{"formula": "Hf1 Sb1", "sg": "Cmcm, No. 63", "case": "O_i", "xc": "r²SCAN", "single-atom oxygen binding energy in the host [eV]": 5.08, "volume change on inserting one O atom [Å^3]": 5.3, "change in total magnetization of the cell upon insertion of one O atom [μ_B]": 0.00}
{"formula": "Ba1 Cs2 O4 Si1", "sg": "C2/m, No. 12", "case": "O_i", "xc": "LDA", "single-atom oxygen binding energy in the host [eV]": 0.10, "volume change on inserting one O atom [Å^3]": 11.1, "change in total magnetization of the cell upon insertion of one O atom [μ_B]": 0.00}
{"formula": "Zr5Al4", "sg": "P63/mcm", "case": "interstitial O", "xc": "r²SCAN", "single-atom oxygen binding energy in the host [eV]": 4.70, "volume change on inserting one O atom [Å^3]": 4.5, "change in total magnetization of the cell upon insertion of one O atom [μ_B]": 0.00}
{"formula": "Nb6 Sb1 Te1", "sg": "Pm-3, No. 200", "case": "O_i", "xc": "r²SCAN", "remark": "in a cell of 16 atoms", "single-atom oxygen binding energy in the host [eV]": 2.21, "volume change on inserting one O atom [Å^3]": 11.6}
{"formula": "Sb1 Ta3", "sg": "Pm-3n, No. 223", "case": "O_i", "xc": "r²SCAN", "single-atom oxygen binding energy in the host [eV]": 2.17, "volume change on inserting one O atom [Å^3]": 11.3, "change in total magnetization of the cell upon insertion of one O atom [μ_B]": 0.00}
{"formula": "Pb1 Zr2", "sg": "Pnma, No. 62", "case": "O_i", "xc": "r²SCAN", "remark": "in a cell of 24 atoms", "single-atom oxygen binding energy in the host [eV]": 4.85, "volume change on inserting one O atom [Å^3]": 5.9}
{"formula": "Co1 La8 Ni3 O16", "sg": "C2/m, No. 12", "case": "O_i", "xc": "r²SCAN+U", "single-atom oxygen binding energy in the host [eV]": 0.33, "volume change on inserting one O atom [Å^3]": -1.0, "change in total magnetization of the cell upon insertion of one O atom [μ_B]": 0.00, "absolute value of the volume change upon addition of a single oxygen atom [Å^3]": 1.0}
{"formula": "Ca20Si8O33(CO3)3", "sg": "P1", "case": "interstitial O", "xc": "r²SCAN", "single-atom oxygen binding energy in the host [eV]": 0.62, "volume change on inserting one O atom [Å^3]": -6.2}
{"formula": "NbCuSi", "sg": "P-62m", "case": "interstitial O", "xc": "r²SCAN", "single-atom oxygen binding energy in the host [eV]": 1.17, "volume change on inserting one O atom [Å^3]": 11.0, "change in total magnetization of the cell upon insertion of one O atom [μ_B]": 0.00}
{"formula": "Ba6Sr4V6O25", "sg": "P3", "case": "interstitial O", "xc": "r²SCAN", "single-atom oxygen binding energy in the host [eV]": 0.79, "volume change on inserting one O atom [Å^3]": -8.3, "change in total magnetization of the cell upon insertion of one O atom [μ_B]": 0.00}
{"formula": "Fe4 O11 Sr4", "sg": "Cmmm, No. 65", "case": "O_i", "xc": "r²SCAN+U", "remark": "may include the filling of a band", "single-atom oxygen binding energy in the host [eV]": -0.16}
{"formula": "Al1 Sb3 Ti5", "sg": "Pnma, No. 62", "case": "O_i", "xc": "r²SCAN", "single-atom oxygen binding energy in the host [eV]": 3.47, "volume change on inserting one O atom [Å^3]": 8.7, "change in total magnetization of the cell upon insertion of one O atom [μ_B]": 0.00}